## IrSrBN (P4/nmm), (100) surface, 16.9 Å thick
r²SCAN+SOC results
theoretical band-gap energy: 0.00 eV